First-principles data

Pd2GeTe6 (space group P-3m1)
functional: r2SCAN
integrated solar absorptance A_sol of an optically flat surface: 24 %
LSPR quality factor −ε′/ε″ (λ = 532 nm): 1.54
reflectance at 532 nm: 79 %
daylight transmittance at a film thickness of 10 nm: 22 %

cubic Ca3AsI3 (space group Pm-3m)
functional: HSE06+D3
calculated direct gap E_g^dir: 1.99 eV
crystal density: 4.20 g/cm³
energy relative to competing phases: 91 meV/atom